Computed values

Compound  Space group  System  Theory  Remark  Result
[Ru(C6H4O2)(H2O)4]⁺ in aqueous solution  -  octahedral, doublet, ligand bound by 2 phenolic O; ligand, in any protonation state: catecholate  ωB97M-V/SMD//B3LYP-D4 with no outer waters  -  HOMO energy -7.537 eV; LUMO energy (may be a diffuse state) -0.990 eV; continuum solvation energy -364.9 kJ/mol; dipole moment (about the center of mass) 21.63 D
bare a-InGaZnO4 slab  -  etch step *Zn + *OH + HF(g) → *Zn-F + H2O(g) (HF turning OH into H2O, with its F going to Zn; once the site has reacted with 1 HF), 1.16 nm^2 surface supercell  ωB97M-V//r2SCAN+rVV10  not checked against measurements; one patch of a glass that a learned potential made; other bonds change too  reaction energy (from the separated reactants to the separated products) 0.46 eV; reaction energy (from the separated reactants to the adsorbed products, before desorption) -1.38 eV; desorption energy of the gaseous product 1.84 eV
Ga in place of Al at the 180° domain wall on (21-30) in wurtzite AlN  -  an IDB* with a kink every 2½ cells, whose step moves those kinks, charge 0, one defect per 82 Å² of wall  LDA on r2SCAN+rVV10 geometries  not checked against measurements  binding energy to the wall (positive if they attract) 0.001 eV; size of its energy difference between the two domains 0.000 eV
antiperovskite La3PbC  -  geometry optimized at the r²SCAN level  r2SCAN  -  mean Fermi velocity 4.42 ×10⁵ m/s
acidic Si–C hydrolysis (cluster: Si(OSiH3)2(OH)-CH3, model for: low-k SiCOH, etchant: aq. H3O⁺)  -  dissociative route in 1 M etchant with 3 extra explicit solvent waters  PBE0-D3(BJ)/SMD//B3LYP-D4  this method missed its lab check; no saddle was found, so a constrained structure stands in for it; in ωB97M-V/SMD it lies below a neighboring minimum, so is no barrier from that side; probably too high, as the hydronium must stay beside the bond  Gibbs energy of the third transition state relative to the separated reactants (Si-O forms, Si-C breaks and H transfer, 25 °C) 181.7 kJ/mol
gaseous Hf(CF3)Cl3  -  name: trichloro(trifluoromethyl)hafnium  B2GP-PLYP-D3(BJ)//ωB97X-D3(BJ)  not checked against measurements  vertical ionization energy 11.32 eV; adiabatic ionization energy (the cation is rearranged) 9.80 eV; vertical electron affinity 0.98 eV; adiabatic electron affinity 1.50 eV; anion vertical detachment energy 2.42 eV
gas-phase reaction SiBr4 + H2O → SiBr3(OH) + HBr  -  -  ωB97M-V//PBE0-D3(BJ)  -  reaction enthalpy at 298 K -23.7 kJ/mol; Gibbs energy of reaction at 298 K and 1 bar -30 kJ/mol; Gibbs energy of reaction at 500 K and 1 bar -35 kJ/mol; Gibbs energy of reaction at 700 K and 1 bar -40 kJ/mol
atomic oxygen on an unsupported MoSe2 monolayer  -  adsorbate density 0.66 nm^-2  RPBE-D3//r2SCAN+rVV10  not checked against measurements  adsorption energy (negative if bound) -2.28 eV; adsorption energy (against half a free O2 molecule) 0.61 eV
tetragonal P42/nmc ZrO2 with Gd substituting 12.5% of the cation sites and F substituting 6.25% of the anion sites  -  stress-free, Zr28Gd4O60F4 SQS supercell, one configuration  r2SCAN  not checked against measurements; the tetragonal cell is distorted, and is tetragonal only on average  mean optical permittivity 4.82
single gas-phase pair of neutral Na and Rh atoms  -  pair energy minus the sum of the isolated-atom energies, lowest state found  scalar-relativistic MP2  not checked against measurements  interaction energy (0.25 Å apart) 5641.1 eV; interaction energy (0.3 Å apart) 3678.2 eV; interaction energy (0.35 Å apart) 2533.5 eV; interaction energy (0.4 Å apart) 1820.1 eV; interaction energy (0.45 Å apart) 1327.0 eV; interaction energy (0.5 Å apart) 967.4 eV
wurtzite-type Al0.67Sc0.33N(0001) capacitor with Ti-terminated TiN(111) electrodes at zero bias  -  12-cation-layer film, minority cations ordered in zigzag chains, NaCl-type TiN electrodes strained to the film's lattice, monodomain, sharp interfaces  r2SCAN+rVV10  not checked against measurements; the electrode is strained by up to 5.6%  out-of-plane electric field in the film (negative if it opposes the polarization) 3.9 MV/cm
*CH3C(C)CH2 → *CH3C(C)CH + *H over Ru(10-11)  -  -  rev-vdW-DF2  not checked against measurements  reaction energy (each species adsorbed separately) -0.47 eV
ZrO2 + 6.25 at.% Ni (cation basis), orthorhombic Pbca, antipolar, with 3.12% of O sites empty to balance the dopant charge  -  stress-free, Zr30Ni2O62 SQS supercell, one configuration  r2SCAN+rVV10  not checked against measurements  shortest edge of the pseudocubic cell 5.025 Å; middle edge of the pseudocubic cell 5.099 Å; longest edge of the pseudocubic cell 5.237 Å
SbCl(OH)3⁻ (aq)  -  seesaw, S = 0  ωB97M-V/SMD//B3LYP-D4 with no outer waters  -  intrinsic atomic orbital charge on Sb 1.53 e; intrinsic atomic orbital charge on the Cl ligand -0.79 e; mean intrinsic atomic orbital charge per hydroxide ligand -0.58 e; intrinsic atomic orbital charge on the most positive H 0.382 e
Si (silicon)  -  Mg interstitial  DD-RSH-CAM  a lower state may be missing; a further charge may be stable; this method missed its lab check  highest stable charge 2 e; lowest stable charge 0.00 e
the gas-phase dissociative ionization e⁻ + RhCp(CO)(SMe2) → RhCp(CO) + Me2S⁺ + 2 e⁻  -  -  r2SCAN-D4//ωB97X-D3(BJ)  not checked against measurements; a ground state's spin is unsure  thermochemical threshold energy at 0 K 10.29 eV
Zn_Sn defect in a free-standing 1T-SnS2 monolayer  -  -  r2SCAN+rVV10 with spin–orbit coupling  one charge is never the lowest in HSE06 (negative U); such values missed their lab check  transition level above valence band (0/-1) 1.42 eV; transition level below conduction band (0/-1) 0.53 eV; transition level relative to the vacuum level (0/-1) -5.69 eV; transition level above valence band (-1/-2) 1.68 eV; transition level below conduction band (-1/-2) 0.28 eV; transition level relative to the vacuum level (-1/-2) -5.43 eV
single gas-phase pair of neutral Mo and Bi atoms  -  head-on approach along the lowest potential curve found, at the stated c.m. energy  scalar-relativistic PBE0  not checked against measurements; lacks spin-orbit coupling, which matters here  distance of closest approach (at 1 eV) 2.113 Å; distance of closest approach (at 3 eV) 2.011 Å; distance of closest approach (at 10 eV) 1.820 Å; distance of closest approach (at 30 eV) 1.582 Å; distance of closest approach (at 100 eV) 1.274 Å
Al substituting for Sc at the coincidence interface of Al3Sc(111) with Si-terminated 3C-SiC(111)  -  single antisite per 1.16 nm², domain-matched 4:13 in surface cells, rotated 13.9°, residual strain of 4.1% and 4.1% in the SiC  PBEsol  the same calculation in r2SCAN missed its lab check; an idealized interface, with no sites tried inside the SiC; the conductor would break within itself first; includes a transfer of charge that parted faces wouldn't have  Rice-Wang change in the work of separation per antisite atom (negative if embrittling) (antisite atom on the SiC fracture surface) -0.35 eV
Si2H6 on the bare Ta-terminated θ-TaN(0001) surface  -  non-dissociative adsorption, θ = 1.12 nm⁻²  rev-vdW-DF2  partly dissociated, with a bond stretched by over 18%; the surface is metastable, as it has a lower form; at best metastable, as a reacted form is lower in r2SCAN+rVV10  shortest bond from adsorbate Si to surface Ta 2.57 Å
3C-SiC  F-43m  Co on C's site, charge +1, Co relaxed off the site, like an interstitial beside a vacancy, no free-carrier scattering, 1e20 defects/cm³  r2SCAN + T-matrix and Boltzmann transport  this method missed its lab check on dopants that give free carriers; the defect's scattering is probably a little low; may not be converged in the phonon mesh  reduction of the lattice thermal conductivity at 300 K 67 %; added thermal resistivity at 300 K 4.0 m K/kW
amorphous In-Ga mixed oxide with a molar In-to-Ga ratio of 3:1  -  O atom (neighbours Ga at 1.80 Å (which has 4 O), In at 2.16 Å (6 O), In at 2.18 Å (5 O); 2.98 Å from the defect) at an O vacancy (charge +2; the missing O was bonded to 2 In and 1 Ga; nearest metals In at 2.5 Å, In at 2.6 Å, Ga at 2.9 Å, Ga at 3.1 Å and In at 3.5 Å)  HSE06 ΔSCF on r2SCAN geometries  not checked against measurements; a learned potential made the glass; without the cell's charged background, about 0.2 eV higher per unit of positive charge  core-level O 1s binding-energy shift (relative to its element's mean in the defect-free film) -0.12 eV
monoclinic HfO2  P21/c  La on Hf's site next to a vacancy of O, charge +2, spin 1/2, on the O site with 3 Hf at a mean 2.08 Å, about C1 symmetry, nucleus: Hf with 6 O at 1.98 to 2.13 Å, 2.13 Å from the atom with the most spin  r2SCAN on HSE06 geometries  -  net spin on the atom (in its Voronoi cell) -0.021 electrons
shorted FeCAP made of (001)-oriented Pca21 Hf0.5Zr0.5O2 and (111)-oriented, titanium-terminated TiN electrodes  -  8 cation planes thick, ordered alloy, rock-salt TiN strained to fit the film, abrupt single-domain model, polarization counted from cubic fluorite, with 1 O added for each outermost cation at its top interface, at the top electrode  r2SCAN+rVV10  this method missed its lab check; a band edge is near the Fermi level in r2SCAN+rVV10, so carriers may spill into the film; includes any change in the interface's bonding  change in the electron barrier on polarization switching (pointing away from the electrode minus toward it) 1.19 eV; change in the electron barrier on polarization switching (pointing away from the electrode minus toward it, scaled to a thick film) 1.47 eV; effective screening length 0.119 Å